Ti4AuSi4 (C2/m) by r2SCAN → CIELAB lightness 76, CIELAB a* (+ red, − green) 0.00, b* (CIELAB color) 7, C*ab 7
Pt2Cu3Au2 (C2/m) by r2SCAN → CIELAB lightness 83, CIELAB a* (+ red, − green) 1, b* (CIELAB color) 5, C*ab 5